With DFT (r2SCAN), we obtain for Sr4TeSe3 (space group R-3m) an average electron effective mass of 0.38 m_0.
With DFT (r2SCAN), we obtain for the barium tin tungsten oxide BaSnWO6 (space group P312) an average electron effective mass of 0.73 m_0.
With r²SCAN+D3(BJ), we obtain for Mg2SnGeO6 (space group C2/m) an average electron effective mass of 0.30 m_0.
Calculations on In8P7As (space group F-43m) with DFT-PBEsol yield an average electron effective mass of 0.03 m_0.
With HSE06+D3(BJ), we obtain for Zr2SnS2Se4 (space group P3m1) an average electron effective mass of 0.42 m_0.
With DFT (LDA), we obtain for LaHCl2 (space group R3m) an average electron effective mass of 3.20 m_0.
With vdW-DF3-opt1, we obtain for SrSnP2O8 (space group P-3) an average electron effective mass of 0.61 m_0.
With DFT (r2SCAN), we obtain for Rb3WO3F3 (space group R3) an average electron effective mass of 2.74 m_0.
Calculations on the sodium indium sulfide NaInS2 (space group P-3m1) with LMBJ yield an average electron effective mass of 0.68 m_0.
With hybrid DFT (HSE06), we obtain for Cd7S2Se2Te3 (space group R3m) an average electron effective mass of 0.12 m_0.
Calculations on the cesium rubidium iridium sulfide Cs2RbIr3S6 (space group Cm) with DFT (r2SCAN) (remark: doubtful) yield an average electron effective mass of 0.49 m_0.
With WC, we obtain for Cs2CaGeCl6 (space group Fm-3m) an average electron effective mass of 0.53 m_0.